HfO$_8$Si$_2$Zr (space group P422) / SevenNet-l3i5 (machine-learned potential) / cell volume per atom: 10.0 A^3/atom